{"formula": "Σ49 (853)[-111] symmetric tilt grain boundary in fcc Rh", "xc": "DFT-r2SCAN", "smallest distance between two Rh atoms [angstrom]": 2.47}